Calculated properties

- Hg2Zn2OF6 (space group Fd-3m), neutral O interstitial, 44-atom cell, from the pure elements: DFT (r2SCAN) formation energy 0.90 eV